First-principles data

Crystal, Case, Theory, Remark, log10 of the uptake rate ratio of Ru(0001) to HfO2 at 150 °C, log10 of the uptake rate ratio of Ru(0001) to HfO2 at 250 °C
clean Ru(0001) surface versus an a-HfO2 surface with 6.7 OH groups per nm², "initial uptake of (cyclopentadienyl)tris(dimethylamido)hafnium after the inhibitor (dimethylamino)trimethylsilane (100 Pa; a full layer wherever it stays), at 10 Pa precursor", transition-state theory on r2SCAN+rVV10 (no better than guessing on published processes), "this method missed its lab check on sticking probabilities; first steps on ideal surfaces, not a film's selectivity; one patch of a glass that a learned potential made; this approach missed its lab check on selectivity; uptake on HfO2 is rough; uptake on Ru(0001) may be too high", 12.0, 9.8